Computed values

| formula | symmetry | method | remark | formation energy [eV atom⁻¹] |
|---|---|---|---|---|
| Mn2STe | Pmc21 | AM05 | doubtful: it includes the strain energy of another functional's geometry | -0.03 |